First-principles data

Formula	System	Functional	Remark	E_B(N 1s) (adsorbate-free surface E_vac = 0, calibrated to one experimental line) [eV]
pristine (001) facet of m-HfO₂	N atom (bonded to 2 C and Hf, and to Hf of the surface; N-C 1.47 to 1.48 Å, N-Hf 2.52 Å, N-surface Hf 2.18 Å) of intact adsorbed HfCp(NMe2)3, 0.95 nm⁻² coverage	r2SCAN ΔSCF on r2SCAN+rVV10 geometries	its lab check passed, but had no case like this; the surface is metastable, as it has a lower form; partly dissociated, with a bond stretched by over 18%; a bond of the surface opens	403.59